optB86b-vdW run on Mg3Al2P4 in #15 finished: median photon energy of the optical transitions = 4.330 eV
RS-DDH run on C2N2S in #61, +1% biaxial strain in the (100) plane finished: calculated band gap = 6.60 eV
DFT-r2SCAN run on Ti4NiRh in P4/mmm finished: volume per atom = 14.9 A^3/atom
DFT-HSE06 run on TiCrNi6 in #25 finished: magnetic moment per atom = 0.15 μB/atom
DFT-r2SCAN run on PbB2Te4 in #97 finished: bulk elastic modulus = 35 GPa
DFT-r2SCAN run on MnSi2 (manganese disilicide) in #225 finished: mass per unit volume = 4.373 g/cm³, mean NN distance = 2.393 angstrom, a = 5.526 angstrom, average of the 8 shortest interatomic distances from the Mn site = 2.393 angstrom; vs lab value: MnSi2 (phase not stated): density = 5.24 g/cm³ (286 K)
DFT-PBEsol run on Cu4Ag2PdIn3Sn2 in #6 finished: electronic DOS in a window of about ±0.4 eV centered on the Fermi energy = 0.358 states/eV per atom
DFT (LDA) run on W2Mo2S5Te3 in #156 (remark: doubtful: it includes the strain energy of another functional's geometry) finished: enthalpy of formation = -0.69 eV/atom
DFT-r2SCAN run on GeHgS2 in #156 finished: enthalpy of formation = -0.18 eV/atom
DFT (LDA) run on ZrMo3S8 in #44, -1% biaxial strain in the (010) plane (remark: doubtful: the average over energy may be far from the value at the Fermi level itself, and can even change the other way) finished: electronic DOS in a window of about ±0.4 eV centered on the Fermi energy = 0.305 states/eV per atom
r2SCAN+SOC run on Hf10PdPt in #12, on the lattice of Ti10PdPt finished: electronic DOS in a window of about ±0.4 eV centered on the Fermi energy = 0.786 states/eV per atom
BEEF-vdW run on Ti2TaMoCo12 in #42, at 2.5 GPa finished: electronic DOS in a window of about ±0.4 eV centered on the Fermi energy = 1.198 states/eV per atom, spin polarisation of the electronic states near the Fermi level = -29.13 %, max. atomic spin moment m_s = 0.830 μ_B
DFT-r2SCAN run on VNi7Ge2 in #139, at 2 GPa finished: electronic DOS in a window of about ±0.2 eV centered on the Fermi energy = 0.429 states/eV per atom
DFT-r2SCAN run on AsS (arsenic(II) sulfide) in #15 finished: hole eff. mass (directional harmonic avg.) = 0.704 mₑ
LAK run on V5Ru4Ni in #123 (remark: doubtful: it includes the strain energy of another functional's geometry) finished: enthalpy of formation = -0.25 eV/atom
DFT-PBEsol run on CuInTe2 in I-42d, -1% biaxial strain in the (001) plane (remark: doubtful: the gap is so narrow that the bands may be crossed or inverted) finished: calculated band gap = 0.04 eV; vs lab value: unstrained CuInTe2 (chalcopyrite, I-42d): band gap = 0.95 eV (298 K)